DFT results

| Formula | Space group | Case | Theory | Remark | Result |
|---|---|---|---|---|---|
| InNa5Se2S2 | No. 4 | - | DFT-PBE | doubtful: it includes the strain energy of another functional's geometry | energy of formation -1.0 eV/atom |
| BiSbSe2I2 | No. 26 | free-standing 2D crystal, 2-layer | PBE+D3(BJ) | - | ionization energy 6.0 eV |
| Ge3N4 | - | (0001)-oriented slab, around 8 angstroms thick, outermost nitrogen swapped out for antimony | RPBE | - | electron affinity 4.1 eV |
| ZnMgCl4 | - | copper-on-zinc substitution in a sheet, dopant: Cu, 25% | HSE06+D3(BJ) | - | electron affinity 5.8 eV |
| HfTiO4 | C2/m | (001) surface, 6.5 Å film | DFT-PBEsol | - | electron affinity 3.4 eV |
| WTaN2 | No. 187 | (11-20) facet, 4.4 Å thick layer | PET-OMAD-S (machine-learned potential) | - | surface energy 2.6 J/m2 |
| Ga6P2AsSb3 | No. 156 | neutral vacant gallium site (site 6 of 6), 36-atom cell, chemical potentials of the pure elements | PET-OMat-S (machine-learned potential) | - | defect formation energy 2.1 eV |
| hexagonal close-packed Zr | - | (0001) facet, 15.5 Å thick layer | revPBE | - | density of states within about 0.2 eV of the Fermi level 1.348 states/eV per atom |
| Hg5SSe2Te2 | R3m | (11-20) surface, 6.6 Å film | DFT-PBE | - | theoretical smallest direct gap 0.909 eV |
| alpha-TiCl3 | R-3 | sheet, 1 layer | WC | - | net moment 0.2 μB/atom |
| Y2Mg8CaBa | No. 156 | - | PET-MAD-S 1.6 (machine-learned potential) | - | energy of formation -0.1 eV/atom |
| Ni6Pt | No. 12 | (100) facet, 10.0 Å thick layer | MACE-MPA-0 (machine-learned potential) | - | surface energy 2.7 J/m2 |
| vacancy-ordered double perovskite HfCs2Cl6 | - | (111) facet, 17.9 Å thick layer | DFT (LDA) | - | electron affinity 2.9 eV |
| MoSSe | No. 164 | free-standing 2D crystal, 2-layer | PBE+D3(BJ) | - | cleavage energy 0.5 J/m2 |
| Mo2SeTe3 | No. 6 | - | r2SCAN+D3(BJ) | - | density of states within about 0.4 eV of the Fermi level 0.297 states/eV per atom |
| Al2CoZr6 | No. 189 | - | DFT-PBEsol | - | volume 20 Å³/atom |
| WMo2 | P-3m1 | Cr substituting for W, 25% Cr | LAK | - | density of states within about 0.4 eV of the Fermi level 0.562 states/eV per atom |
| CdHf2 | No. 139 | (001) facet, 13.7 Å thick layer | DFT-PBE | - | mean distance to the nearest neighbour 3.075 Å; distance between the film's outermost nuclei 11.15 Å; shortest distance between two atoms 3.050 Å |
| Ga2InSe3 | No. 156 | neutral vacant gallium site (site 1 of 4), 36-atom cell, chemical potentials of the pure elements | PBE+D3(BJ) | - | defect formation energy 2.7 eV |
| AlGa2BSb4 | No. 160 | neutral antimony self-interstitial, 32-atom cell, chemical potentials of the pure elements | DFT (LDA) | doubtful: it includes the strain energy of another functional's geometry | defect formation energy 2.6 eV |
| AlGaB2N4 | No. 156 | (11-20) facet, 5.7 Å thick layer | AM05 | - | electron affinity 2.9 eV |
| CoNiCu | Imm2 | - | PET-OMat-S (machine-learned potential) | - | volume 11 Å³/atom |
| SnGe2 | No. 156 | - | WC | doubtful: it includes the strain energy of another functional's geometry | energy of formation 0.0 eV/atom |
| VHfS4 | No. 10 | free-standing 2D crystal, 1L | DFT (LDA) | - | density of states within about 0.2 eV of the Fermi level 0.593 states/eV per atom; spin polarisation near the Fermi level 54.74 %; largest spin moment on one atom 0.765 μB |
| PtCo3Ni4 | No. 123 | copper-on-nickel substitution (next to 4 Co, 4 Ni and 4 Pt), dopant: Cu, 25% | DFT-PBE | - | density of states within about 0.4 eV of the Fermi level 1.217 states/eV per atom; spin polarisation near the Fermi level -65.41 %; net spin moment of the cell 7.316 μB; largest spin moment on one atom 1.799 μB |
| WMoN2 | P-6m2 | neutral W-on-Mo antisite, 36-atom cell | DFT (r2SCAN) | - | mean outward shift of the defect site's first shell of neighbours -0.031 Å; largest shift of a host atom 0.034 Å |
| MoTaS4 | No. 187 | niobium-on-molybdenum substitution, 1 out of 4 | PBE+D3(BJ) | - | lattice constant a 3.252 Å; lattice constant c 11.96 Å; mean distance from the doped site to its 6 nearest neighbours 2.450 Å; change in volume per atom 1.163 % |
| Al2NiCo | No. 123 | (110) facet, 8.2 Å thick layer | DFT (LDA) | - | density of states within about 0.2 eV of the Fermi level 0.584 states/eV per atom; spin polarisation near the Fermi level 3.71 %; largest spin moment on one atom 0.209 μB |
| CuTi | No. 187 | (11-20) facet, 6.8 Å thick layer | DFT-PBEsol | - | density of states within about 0.2 eV of the Fermi level 1.292 states/eV per atom |
| Zr2N | P42/mnm | (100) surface, 13.4 Å film | DFT-PBE | - | density of states within about 0.2 eV of the Fermi level 0.782 states/eV per atom |
| ReMo3S5Se3 | No. 6 | - | DFT (LDA) | doubtful: it includes the strain energy of another functional's geometry | energy of formation -0.8 eV/atom |
| Ti3Pb2BaO9 | No. 156 | - | MACE-MPA-0 (machine-learned potential) | - | volume 13 Å³/atom |